1. (21-30) grain boundary in ruthenium with sulfur occupying interstitial position 1: PET-MAD (a learned potential) grain boundary segregation energy per defect -1.71 eV, grain boundary energy per unit area 0.609 J m⁻², GB excess volume 0.552 Å
2. interstitial Al in the amorphous film of an a-Ti0.50Si0.50/Si contact (site 1, 2 Ti and 6 Si neighbors, wide sample 3): PET-MAD (a learned potential, unrelaxed) E_seg (bulk → site) 0.807 eV
3. O_ads on (111)-oriented Al: HSE06 (our DFT code, free layers: 2, k points: 12, layers: 4) oxygen adsorption energy (θ = 1/4 ML) -4.41 eV, energy of adsorption of additional oxygen from 1/4 up to 1/2 monolayer coverage -4.72 eV, oxygen adsorption energy for the coverage step from 1/2 to 1 ML -5.06 eV
4. Ir hopping along C(for Si⁰)-Si²⁺-O at a Si(001)/SiO2 interface, model A (entry 10: Si-Si 2.37 Å, Si-O-Si 138°): PET-MAD (a learned potential) formation energy E_f relative to the atom in bulk crystalline Si 0.821 eV, hopping barrier 3.54 eV
5. a Σ5(210) grain boundary in Cu with O in hole 1, in a 2-fold cell: LDA (Quantum ESPRESSO, on a learned potential's structure) grain boundary segregation energy per defect -1.31 eV, grain boundary energy per unit area 0.369 J m⁻²
6. O hopping along Si²⁺-NH(for O)-Si²⁺ at a Si(001)/SiO2 interface, model A (across 10: Si-O-Si 139°): PET-MAD (a learned potential) formation energy E_f relative to the atom in bulk crystalline Si 2.84 eV, hopping barrier 0.967 eV
7. In-for-Ge substitution in the amorphous layer of the Ti0.50(Si,Ge)0.50/Si0.5Ge0.5 junction (wide sample 3, site 17, local environment: 5 Ti, 1 Ge, 3 Si): a tunnelling model on HSE06+SOC log₁₀ of contact resistivity ρ_c in Ω-cm² -8.82
8. Al hopping along Si³⁺-Si³⁺-O at a Si(001)/SiO2 interface, model B (entry 2: Si-Si 2.26 Å, Si-O-Si 125°): PET-MAD (a learned potential) formation energy E_f relative to the atom in bulk crystalline Si 1.46 eV, reaction energy of the hop -0.671 eV
9. O_ads on (0001)-oriented Y: the mean of r²SCAN and BEEF-vdW oxygen adsorption energy (θ = 1/4 ML) -6.35 eV, energy of adsorption of additional oxygen from 1/4 up to 1/2 monolayer coverage -6.36 eV, oxygen adsorption energy for the coverage step from 1/2 to 1 ML -6.43 eV, ΔΦ at 1/4 ML 0.17 eV, ν(O–surface) at 1/4 ML coverage 203 cm⁻¹, energy cost of switching the first and second atomic layers with O on the surface 0.00 eV/atom
10. B for Si in plane 5 (site 2, with 4 Si as neighbours) at a contact of amorphous Ti0.50Si0.50 on Si, sample 1: a tunnelling model on r²SCAN (VASP, relaxed) log₁₀ of contact resistivity ρ_c in Ω-cm² -9.34
11. O* on strained Re(0001) (ε = -1.3%): r²SCAN (VASP) oxygen adsorption energy (θ = 1/4 ML) -3.66 eV, energy of adsorption of additional oxygen from 1/4 up to 1/2 monolayer coverage -3.58 eV, ΔΦ at 1/4 ML 0.19 eV, ν(O–surface) at 1/4 ML coverage 571 cm⁻¹
12. 2-fold Ru(10-11) GB supercell with O_i at site 3 and O_Ru at the small-volume site: PET-MAD (a learned potential) grain boundary segregation energy per defect -0.797 eV, grain boundary energy per unit area -0.569 J m⁻², GB excess volume 0.678 Å
13. a Σ5 twist (100) grain boundary in Cu: LDA (SIESTA, unrelaxed, basis: double-ζ polarised, transmission mesh ang: 130) GB resistance-area product (RA) 0.1603 fΩ m²
14. tin impurity occupying germanium site 8 in plane 5, surrounded by 1 Ge and 3 Si, at an amorphous Ti0.50(Si,Ge)0.50 contact on Si0.5Ge0.5 (wide sample 2): r²SCAN volume increase due to the dopant 6.20 Å³, residual ΔE after dopant removal 0.0015 eV, unsigned residual change in volume following dopant removal 0.085 Å³
15. O* on strained Sc(0001) (ε = -4%): BEEF-vdW (Quantum ESPRESSO, free layers: 2, layers: 4) oxygen adsorption energy (θ = 1/4 ML) -6.09 eV, ΔΦ at 1/4 ML 0.14 eV, ν(O–surface) at 1/4 ML coverage 344 cm⁻¹
16. Sb-for-Si substitution at plane 4, site 1 (4-fold coordinated by Si) in a-Mo0.33Si0.67-on-Si contact sample 2: r²SCAN volume increase due to the dopant 8.89 Å³, residual ΔE after dopant removal 0.022 eV, unsigned residual change in volume following dopant removal 0.90 Å³
17. O* on the Tc monolayer of Tc/Pt/Pd(111) with -2% applied strain: r²SCAN (our DFT code) (remark: may be unconverged) ΔΦ at 1/4 ML -0.17 eV
18. O adsorbed on monolayer Ti on Ir(111) under +8% strain: r²SCAN (our DFT code) oxygen adsorption energy (θ = 1/4 ML) -6.80 eV, ν(O–surface) at 1/4 ML coverage 479 cm⁻¹
19. Σ3 (110) twist grain boundary in Cu with C at interstitial site 1: r²SCAN (VASP, on a learned potential's structure, coarse mesh) grain boundary segregation energy per defect -0.761 eV, grain boundary energy per unit area 0.442 J m⁻²
20. F hopping along Si³⁺-O-Si⁴⁺ at a Si(111)/SiO2 interface, model A (across 22: Si-O-Si 141°) at -2.4% strain with charge -1: HSE defect formation energy relative to the atom in c-Si and an equally charged host -3.04 eV, reaction energy of the hop 0.790 eV, hopping barrier 2.66 eV
21. Σ = 13 (134) copper grain boundary with S inserted into interstice 1: LDA (VASP, on a learned potential's structure, mesh ang: 32) grain boundary segregation energy per defect -0.696 eV, grain boundary energy per unit area 0.69 J m⁻²
22. O* on strained Tc(0001) (ε = +3.6%): the mean of r²SCAN and BEEF-vdW oxygen adsorption energy (θ = 1/4 ML) -3.86 eV, energy of adsorption of additional oxygen from 1/4 up to 1/2 monolayer coverage -3.54 eV, ΔΦ at 1/4 ML 0.22 eV, ν(O–surface) at 1/4 ML coverage 473 cm⁻¹, energy cost of switching the first and second atomic layers with O on the surface 0.00 eV/atom
23. Σ3(112) grain boundary of iridium with solute Cl in interstice 1: PET-MAD (a learned potential) grain boundary segregation energy per defect -2.27 eV, GB excess volume 1.56 Å
24. O hopping along O-Ge(for Si⁴⁺)-CH2(for O) in amorphous SiO2 with an oxygen vacancy (around 6: Si-O-Si 118° and 123°) at -1.0% strain: PET-MAD (a learned potential) reaction energy of the hop -3.94 eV, hopping barrier 1.01 eV